Task: estimate the DD-RSH-CAM result for a S substitutional on F in NH4CsF2 (#62) (site 4c at 0.26 0.25 0.5) (remark: further charges may be stable).
Answer: (3+/1+) thermodynamic transition level above the valence band edge 5.06 eV, (3+/1+) thermodynamic transition level below the conduction band edge 6.48 eV, (1+/0) thermodynamic transition level above the valence band edge 6.09 eV, (1+/0) thermodynamic transition level below the conduction band edge 5.46 eV, (0/1-) thermodynamic transition level above the valence band edge 7.27 eV and (0/1-) thermodynamic transition level below the conduction band edge 4.27 eV